DFT results

A surface Hf atom (bonded to 5 O and Cl, and to F of the adsorbate; 2.8 Å below the adsorbate-free surface's top heavy atom) beside reacted HF (split into F (on Hf) and H (on Cl)) on Cl-covered m-HfO2(-111) surface with 2.3 nm⁻² terminal and 6.9 nm⁻² bridging Cl (coverage 0.76 per nm²) was studied in PBEsol ΔSCF on r²SCAN+rVV10 geometries (remark: its lab check passed, but had no case like this; other products may be lower; less sure for a transition metal in a compound), where its ΔE_B(Hf 4f7/2) relative to the substrate line equals 0.10 eV.